{"formula": "ZnNiTe", "sg": "R3m", "xc": "r²SCAN+rVV10", "reflectivity at 450 nm [%]": 30, "reflectivity at 550 nm [%]": 44, "reflectivity at 633 nm [%]": 49, "reflectivity at 650 nm [%]": 50}
{"formula": "Ag2NpO4", "sg": "C2/m", "xc": "r²SCAN+U", "average volume per atom [Å³/atom]": 15}
{"formula": "NiPt6Ga", "sg": "P4/mmm", "xc": "r²SCAN", "formation energy [eV/atom]": -0.3}
{"formula": "K2MoO3S", "sg": "C2/m", "xc": "r²SCAN", "single-crystal elastic constant C44 [GPa]": 4.5, "single-crystal elastic constant C55 [GPa]": 16.1, "single-crystal elastic constant C66 [GPa]": 4.1, "single-crystal elastic constant C15 [GPa]": 0.7, "single-crystal elastic constant C25 [GPa]": 2.7, "single-crystal elastic constant C35 [GPa]": 9.1}
{"formula": "Pa2U2Se7", "sg": "Imm2", "xc": "r²SCAN", "unsigned on-site spin magnetic moment (U, w/ SOC) [μB]": 2.36, "total m_s (with SOC) [μB per formula unit]": 1.83}
{"formula": "Na2Tm2US6", "sg": "C2/m", "xc": "HSE06", "remark": "4f levels left out", "theoretical VBM–CBM gap [eV]": 2.8}
{"formula": "Zr2IrAl", "sg": "P2_1/m", "xc": "r²SCAN", "interband ε_2 at 3 eV": 16, "interband ε_2 at 5 eV": 11}
{"formula": "TiMoC2", "sg": "R-3m", "xc": "r²SCAN", "principal EFG component V_zz at the Ti site [×10²¹ V/m²]": 1.85, "Ti-site field-gradient asymmetry parameter": 0.00, "magnitude of e²qQ/h at the Ti site [MHz]": 11.1, "position of the highest-frequency peak in the titanium NQR spectrum [MHz]": 2.37, "principal EFG component V_zz at the Mo site [×10²¹ V/m²]": -5.58, "Mo-site field-gradient asymmetry parameter": 0.00}